DFT results

Cs2USe4 (I4/mmm)
functional: r2SCAN+D4
ΔH_f: -1.36 eV per atom

Ta6Mo (I4/mmm), ε_biax = -1.5% in the (110) plane
functional: DFT-PBEsol
volume: 17.0 Å³ per atom

MoCd12 (Im-3)
functional: OFR2
theoretical band gap: 0.00 eV

Fe4Ir2GaSn (P-4m2), cell parameters taken from Fe4Ir2GaGe
functional: DFT-r2SCAN
electronic density of states near the Fermi level (within about 0.2 eV): 0.566 states/eV per atom
spin polarization near the Fermi level: -34.48 %
Voigt–Reuss–Hill shear modulus: 59.59 GPa
Hill Young's modulus E_H: 165.6 GPa
C11: 395.1 GPa
C12: 106.0 GPa